DFT results

Q: What does rev-vdW-DF2 give for the reaction HCHO* → HCO* + H* on Rh(111) precovered with 1.9 (EtCp) per nm² (1.57 nm² cell) (remark: not checked against measurements)?
A: The reaction energy (each species adsorbed separately) is -0.66 eV.

Task: estimate the RPBE//rev-vdW-DF2 result for the reaction Ir(cod)(Cp)* + H* → Ir(cod)* + CpH* on Ir(100) (cod: 1,5-cyclooctadiene) (remark: this method puts whole depositions too far uphill).
Answer: reaction energy (each species adsorbed separately) -2.68 eV

Task: estimate the RPBE//rev-vdW-DF2 result for surface decomposition of Al(C2H5)2Cl* to Al(C2H5)2* + Cl* on the Al termination of Ni2Al3(10-11) (remark: this method puts whole depositions too far uphill).
Answer: reaction energy (each species adsorbed separately) -0.15 eV

Q: What does optB88-vdW//rev-vdW-DF2 give for the reaction AlH2(dmap)* → AlH2* + dmap* on Al/Cu-terminated θ-CuAl2(101) (dmap: 1-dimethylamino-2-propoxide) (remark: this method puts whole depositions too far uphill; a bond is so stretched that an adsorbate may be little more than its pieces)?
A: The reaction energy (each species adsorbed separately) is 0.29 eV.

Q: What does r2SCAN+rVV10//rev-vdW-DF2 give for the reaction H2* + F* → HF* + H* on Al-terminated D023-ZrAl3(110) (remark: not checked against measurements)?
A: The reaction energy (each species adsorbed separately) is 1.42 eV.

Task: estimate the rev-vdW-DF2 result for the dissociation of adsorbed Al(CH3)3Cl into adsorbed Al(CH3)2Cl and CH3 on the Al-terminated NiAl(100) surface (remark: this method puts whole depositions too far uphill; a bond is so stretched that an adsorbate may be little more than its pieces).
Answer: reaction energy (each species adsorbed separately) -0.78 eV

Q: What does rev-vdW-DF2 give for Al(C2H5)2Cl* → Al(C2H5)2* + Cl* on η2-CuAl(001) (Al/Cu-terminated, axis convention b < c < a) (remark: this method puts whole depositions too far uphill)?
A: The reaction energy (each species adsorbed separately) is 0.16 eV.

Task: estimate the RPBE//rev-vdW-DF2 result for the adsorbed-state dissociation Ti(CH3CH(CH3)O)* → Ti* + CH3CH(CH3)O* on Ti5Si3(0001) terminated by both Si and Ti (remark: this method puts whole depositions too far uphill; the program warned about an electronic state).
Answer: reaction energy (each species adsorbed separately) -0.13 eV